Simulation summary

Formula, Case, Theory, Remark, Ga–Cl distance (center to ligand) [angstrom], R_Ga–N [angstrom], Angle subtended at Ga by two Cl atoms [deg], Cl–Ga–N angle [deg]
gaseous GaCl2(NiPr2)⁺, "doublet, cation of: dichloro(diisopropylamido)gallium", ωB97X-D3(BJ), the ion is at best metastable, 2.083, 1.940, 131, 114